r2SCAN predicts that a Sn_Hf center in tetragonal hafnium silicate (I41/amd) (charge -2) (remark: such values missed their lab check) has an initial-state O 1s binding-energy shift from the perfect crystal (mean over 4 atoms 2.3 Å from the defect's centre) of -1.25 eV and an initial-state O 1s binding-energy shift from the perfect crystal (mean over 4 atoms 2.5 Å from the defect's centre) of -1.09 eV.

r2SCAN predicts that a nearest-neighbor Al_In–H_i pair in c-indium oxide (charge +1, on the In site with 6 O at 2.18 Å) (remark: such values missed their lab check) has an initial-state O 1s binding-energy shift from the perfect crystal (one atom 3.0 Å from the defect's centre) of 0.13 eV, an initial-state O 1s binding-energy shift from the perfect crystal (one atom 3.3 Å from the defect's centre) of 0.46 eV, an initial-state O 1s binding-energy shift from the perfect crystal (one atom 3.7 Å from the defect's centre) of 0.33 eV, an initial-state O 1s binding-energy shift from the perfect crystal (one atom 3.8 Å from the defect's centre) of 0.62 eV, an initial-state O 1s binding-energy shift from the perfect crystal (one atom 3.9 Å from the defect's centre) of 0.61 eV and an initial-state O 1s binding-energy shift from the perfect crystal (one atom 4.3 Å from the defect's centre) of 0.46 eV.

r2SCAN predicts that a nearest-neighbor O_i–O_i pair in cubic yttrium oxide (charge 0) (remark: such values missed their lab check) has an initial-state O 1s binding-energy shift from the perfect crystal (one atom 3.7 Å from the defect's centre) of -0.08 eV, an initial-state O 1s binding-energy shift from the perfect crystal (one atom 3.8 Å from the defect's centre, the lower in value of 2 sorts there) of -0.14 eV, an initial-state O 1s binding-energy shift from the perfect crystal (one atom 3.8 Å from the defect's centre, the higher in value of 2 sorts there) of 0.09 eV, an initial-state O 1s binding-energy shift from the perfect crystal (one atom 4.2 Å from the defect's centre) of -0.15 eV and an initial-state O 1s binding-energy shift from the perfect crystal (one atom 4.3 Å from the defect's centre) of -0.05 eV.

r2SCAN predicts that interstitial O in beta-Ga2O3 (C2/m) (charge 0, on the O site with 3 Ga at 1.84 to 1.94 Å) (remark: such values missed their lab check) has an initial-state O 1s binding-energy shift from the perfect crystal (one atom 3.0 Å from the defect's centre, the lower in value of 2 sorts there) of 0.07 eV, an initial-state O 1s binding-energy shift from the perfect crystal (one atom 3.0 Å from the defect's centre, the higher in value of 2 sorts there) of 0.20 eV, an initial-state O 1s binding-energy shift from the perfect crystal (one atom 3.1 Å from the defect's centre, the lower in value of 2 sorts there) of -0.05 eV, an initial-state O 1s binding-energy shift from the perfect crystal (one atom 3.1 Å from the defect's centre, the higher in value of 2 sorts there) of 0.16 eV and an initial-state O 1s binding-energy shift from the perfect crystal (one atom 3.2 Å from the defect's centre) of 0.15 eV.

r2SCAN predicts that interstitial H in HfZrO4 (Pc) (polar orthorhombic phase, Hf and Zr in alternate (001) planes, charge +1) (remark: such values missed their lab check) has an initial-state O 1s binding-energy shift from the perfect crystal (one atom 1.0 Å from the defect's centre) of 1.85 eV, an initial-state O 1s binding-energy shift from the perfect crystal (one atom 2.0 Å from the defect's centre) of 0.27 eV, an initial-state O 1s binding-energy shift from the perfect crystal (one atom 2.2 Å from the defect's centre) of 0.18 eV, an initial-state O 1s binding-energy shift from the perfect crystal (mean over 3 atoms 2.5 Å from the defect's centre) of 0.14 eV, an initial-state O 1s binding-energy shift from the perfect crystal (one atom 2.7 Å from the defect's centre) of 0.15 eV and an initial-state O 1s binding-energy shift from the perfect crystal (one atom 3.0 Å from the defect's centre) of 0.09 eV.

r2SCAN predicts that a C_O center in baddeleyite-type hafnium oxide (charge +4, on the O site with 3 Hf at 2.04 to 2.14 Å) (remark: such values missed their lab check) has an initial-state O 1s binding-energy shift from the perfect crystal (one atom 2.9 Å from the defect's centre, the higher in value of 2 sorts there) of 0.96 eV, an initial-state O 1s binding-energy shift from the perfect crystal (one atom 3.2 Å from the defect's centre) of 0.81 eV, an initial-state O 1s binding-energy shift from the perfect crystal (one atom 3.6 Å from the defect's centre) of 0.98 eV, an initial-state O 1s binding-energy shift from the perfect crystal (one atom 3.7 Å from the defect's centre) of 0.89 eV, an initial-state O 1s binding-energy shift from the perfect crystal (one atom 3.8 Å from the defect's centre) of 0.84 eV and an initial-state O 1s binding-energy shift from the perfect crystal (one atom 4.4 Å from the defect's centre) of 1.06 eV.

r2SCAN predicts that a N_O center in monoclinic IGZO (P2/m) (Ga and Zn ordered in rows, charge -1, on the O site with 2 Ga at 1.90 Å and 2 Zn at 1.99 to 2.34 Å) (remark: such values missed their lab check) has an initial-state O 1s binding-energy shift from the perfect crystal (mean over 2 atoms 2.8 Å from the defect's centre) of -0.90 eV, an initial-state O 1s binding-energy shift from the perfect crystal (one atom 2.9 Å from the defect's centre) of -0.73 eV, an initial-state O 1s binding-energy shift from the perfect crystal (mean over 2 atoms 3.0 Å from the defect's centre) of -0.34 eV, an initial-state O 1s binding-energy shift from the perfect crystal (one atom 3.1 Å from the defect's centre) of -0.35 eV, an initial-state O 1s binding-energy shift from the perfect crystal (mean over 2 atoms 3.2 Å from the defect's centre) of -0.36 eV and an initial-state O 1s binding-energy shift from the perfect crystal (mean over 2 atoms 3.3 Å from the defect's centre) of -0.35 eV.

r2SCAN predicts that a nearest-neighbor H_i–H_i pair in α-alumina (charge +2) (remark: such values missed their lab check) has an initial-state O 1s binding-energy shift from the perfect crystal (one atom 1.5 Å from the defect's centre) of 1.34 eV, an initial-state O 1s binding-energy shift from the perfect crystal (one atom 1.9 Å from the defect's centre) of 1.20 eV, an initial-state O 1s binding-energy shift from the perfect crystal (one atom 2.0 Å from the defect's centre) of 2.18 eV, an initial-state O 1s binding-energy shift from the perfect crystal (one atom 2.1 Å from the defect's centre, the lower in value of 2 sorts there) of 0.90 eV, an initial-state O 1s binding-energy shift from the perfect crystal (one atom 2.1 Å from the defect's centre, the higher in value of 2 sorts there) of 2.09 eV and an initial-state O 1s binding-energy shift from the perfect crystal (one atom 2.4 Å from the defect's centre) of -0.35 eV.

r2SCAN gives an O_i center in monoclinic zirconia (P21/c) (charge 0, on the O site with 3 Zr at 2.05 to 2.16 Å) (remark: such values missed their lab check) an initial-state O 1s binding-energy shift from the perfect crystal (one atom 0.0 Å from the defect's centre) of 2.29 eV, an initial-state O 1s binding-energy shift from the perfect crystal (one atom 1.5 Å from the defect's centre) of 2.57 eV, an initial-state O 1s binding-energy shift from the perfect crystal (one atom 2.5 Å from the defect's centre) of -0.09 eV, an initial-state O 1s binding-energy shift from the perfect crystal (one atom 2.6 Å from the defect's centre, the lower in value of 2 sorts there) of -0.06 eV, an initial-state O 1s binding-energy shift from the perfect crystal (one atom 2.6 Å from the defect's centre, the higher in value of 2 sorts there) of 0.06 eV and an initial-state O 1s binding-energy shift from the perfect crystal (one atom 2.7 Å from the defect's centre, the lower in value of 2 sorts there) of 0.00 eV.

r2SCAN predicts that a nearest-neighbor F_O–V_Si pair in alpha-quartz silica (P3221) (charge -3) (remark: such values missed their lab check; an unsure alignment) has an initial-state O 1s binding-energy shift from the perfect crystal (one atom 3.0 Å from the defect's centre, the higher in value of 2 sorts there) of -2.09 eV, an initial-state O 1s binding-energy shift from the perfect crystal (one atom 4.2 Å from the defect's centre) of -2.73 eV, an initial-state O 1s binding-energy shift from the perfect crystal (one atom 4.4 Å from the defect's centre) of -5.29 eV, an initial-state O 1s binding-energy shift from the perfect crystal (one atom 4.6 Å from the defect's centre) of -2.49 eV, an initial-state O 1s binding-energy shift from the perfect crystal (one atom 4.8 Å from the defect's centre) of -2.33 eV and an initial-state O 1s binding-energy shift from the perfect crystal (one atom 6.0 Å from the defect's centre) of -3.04 eV.

r2SCAN predicts that Sn on Zn's site next to interstitial H in wurtzite ZnO (P63mc) (charge +1) (remark: such values missed their lab check) has an initial-state O 1s binding-energy shift from the perfect crystal (one atom 0.9 Å from the defect's centre) of 1.18 eV, an initial-state O 1s binding-energy shift from the perfect crystal (mean over 3 atoms 3.3 Å from the defect's centre) of 0.28 eV, an initial-state O 1s binding-energy shift from the perfect crystal (one atom 3.4 Å from the defect's centre, the lower in value of 2 sorts there) of 0.72 eV, an initial-state O 1s binding-energy shift from the perfect crystal (mean over 2 atoms 3.4 Å from the defect's centre, the higher in value of 2 sorts there) of 0.78 eV and an initial-state O 1s binding-energy shift from the perfect crystal (one atom 4.5 Å from the defect's centre) of 0.33 eV.